Calculated properties

compound	symmetry	case	theory	remark	result
H-terminated Si0.5Ge0.5(100)-(2×1) (one H per dimer atom)	-	recoil ejection of SiH from the surface, outward momentum normal to the surface imparted to the entire SiH moiety, attached via 3 Si–Ge bonds with its Si lying 1.47 Å beneath the topmost atom, 1.22 nm² simulation cell, 0 K	DFT (r2SCAN)	-	mean length of its Si-Ge bonds to the surface (before the kick) 2.40 Å; Si-H bond length within the group (before the kick) 1.49 Å; net Bader (AIM) charge on the group in the pre-recoil state 0.30 e
adsorbed InBr3 on hydroxylated alpha-Al2O3(0001), 15.3 bridging OH/nm²	-	intact molecule, surface coverage 0.73 nm^-2	r²SCAN+rVV10	-	Q_Bader(adsorbate), net -0.08 e; change in vacuum level on adsorption 1.76 eV
4H-carborundum	-	Si vacancy neighboring P substituting for Si, 4H polytype, charge -1, spin 1, on the hexagonal site of Si and the quasi-cubic site of Si, about Cs symmetry, nucleus: C with 4 Si at 1.88 to 1.91 Å, 2.95 Å from the atom with the most spin, mean of 2 alike	r²SCAN on HSE06 geometries	-	integrated spin magnetization in the atom's Voronoi volume 0.046 electrons
amorphous Si3N4 with 4.3 NH2 and 4.3 NH per nm²	-	reaction N-H* + Mo(PhEt)2 → N-Mo(PhEt)(PhEt·H)* (Mo(PhEt)2 = bis(ethylbenzene)molybdenum), 1.16 nm² cell	HSE06-D3(BJ)//r²SCAN+rVV10	r2SCAN+rVV10 missed its lab check on barriers; a lower path may exist; a structure isn't fully relaxed; its edge-sharing tetrahedra may be unusually reactive; one patch of a glass that a learned potential made; the slab has a lower form	ETS − E(separated reactants) 0.85 eV
gas-phase ion-pair formation e⁻ + Ir(Me-amd)(CO)2 → Ir(Me-amd)(CO)⁻ (rearranged) + CO⁺ + e⁻	-	Me-amd: N,N'-dimethylacetamidinato	r²SCAN-D4//ωB97X-D3(BJ)	not checked against measurements	Eth (thermochemical, 0 K) 15.63 eV
Cu2O(100) with a bridging OH density of 5.6 nm⁻², as a model of the native oxide on Cu	-	reaction Ru(cymene)(chd) → Ru(cymene)* + chd (with one of the surface's OH pulled off it and onto the Ru in the product's settled form; Ru(cymene)(chd) = (1,3-cyclohexadiene)(p-cymene)ruthenium), surface cell area 1.43 nm²	optB88-vdW//r²SCAN+rVV10	r2SCAN+rVV10 missed its lab check on barriers; a higher saddle may lie on the way; a lower path may exist; the saddle may be that of another motion	ETS − E(separated reactants) 0.99 eV
one Al atom on a free-standing pristine HfSe2 monolayer with the octahedral 1T structure	-	-	HSE06+rVV10 on r²SCAN+rVV10 geometries	the same calculation in r2SCAN+rVV10 missed its lab check; may not be converged	saddle-point energy for permeation relative to the free atom 0.46 eV
Kr–Kr pair (neutral atoms, isolated)	-	pair energy minus the sum of the isolated-atom energies, lowest state found	scalar-relativistic Hartree-Fock	the same calculation in r2SCAN missed its lab check on noble gases' repulsion below 80 eV	interaction energy at a separation of 0.7 Å 664.3 eV; interaction energy at a separation of 0.8 Å 415.1 eV; interaction energy at a separation of 0.9 Å 275.6 eV; interaction energy at a separation of 1 Å 189.5 eV; interaction energy at a separation of 1.1 Å 132.2 eV; interaction energy at a separation of 1.2 Å 93.63 eV
solid Ti(C11H23N2)2Cl2 (C11H23N2 has SMILES CCCCC(=NC(C)C)[N-]C(C)C)	-	molecular crystal, space group Pccn, 4 formula units per primitive cell	r²SCAN-D4//rev-vdW-DF2	the same calculation in rev-vdW-DF2 missed its lab check on differences between like compounds	electronic sublimation energy (no vibrational corrections) 143.6 kJ mol⁻¹; Δ_subH at 298 K (approximated by static Δ_subE − 2RT) 138.7 kJ mol⁻¹; D4 contribution to ΔE_sub (static) 91.2 kJ mol⁻¹
amorphous ternary oxide containing indium and gallium in a mole ratio of 1 to 2	-	O atom (of those within 4 Å) whose 1s level changes most at an O vacancy holding one H (charge -1; with two electrons trapped on metals)	DFT (r2SCAN)	such values missed their lab check; a learned potential made the glass; some sites may ionize in a larger cell; most sites are probably less stable than at charge +1	mean magnitude of the ¹⁷O quadrupolar coupling constant C_Q over 5 sites 4.66 MHz; ¹⁷O NMR quadrupolar coupling magnitude abs(C_Q), lowest of 5 sites 2.73 MHz; highest absolute value of C_Q(¹⁷O) across 5 sites 6.25 MHz; SD (1σ) of abs(C_Q) for ¹⁷O over 5 sites 1.38 MHz
C	Fd-3m	La on C's site, charge -1, no free-carrier scattering, 1e20 defects/cm³	r²SCAN + T-matrix and Boltzmann transport	this method missed its lab check on dopants that give free carriers	average inverse relaxation time for phonon-defect scattering at 4 THz (mass term only) 10 ns⁻¹; average inverse relaxation time for phonon-defect scattering at 6 THz (mass term only) 290 ns⁻¹; average inverse relaxation time for phonon-defect scattering at 8 THz (mass term only) 620 ns⁻¹; average inverse relaxation time for phonon-defect scattering at 12 THz (mass term only) 91 ns⁻¹; average inverse relaxation time for phonon-defect scattering at 16 THz (mass term only) 57 ns⁻¹; average inverse relaxation time for phonon-defect scattering at 24 THz (mass term only) 76 ns⁻¹
TiN(111) surface with a full O monolayer at bulk-continuation N sites, one in three O present as O-H	-	reaction O-H* + RuCpEt(CO)2 → O-Ru(C5H5)(CO)2* + C2H6 (RuCpEt(CO)2 = dicarbonyl(cyclopentadienyl)(ethyl)ruthenium), 0.93 nm² slab cell, gas phase at 10 Pa	transition-state theory on optB88-vdW//r²SCAN+rVV10	r2SCAN+rVV10 missed its lab check on sticking probabilities; with estimated vibrations	log10 of the rate constant from the adsorbed state in s⁻¹ at 250 °C -11.3